When TiNbN2 (space group P2/m, no. 10) ((001) biaxial strain, ε = -0.8%) is calculated with PET-OMat-S (machine-learned potential), the volume is 10.3 Å³/atom. When MnFe (space group P4/mmm, no. 123) ((100) biaxial strain, ε = -4.5%) is calculated with PBEsol (remark: doubtful), the theoretical band gap is 0.00 eV.